Calculated properties

* anatase TiO2 in I41/amd, Ti-site vacancy (V_Ti), net spin moment: 1 μB for charge -3, 0 μB for charge -4: r2SCAN (remark: one charge is never the lowest (negative U); the host also self-traps holes; such energies were too low in their lab check) vertical absorption energy for exciting a valence band electron to the defect at charge -3 1.71 eV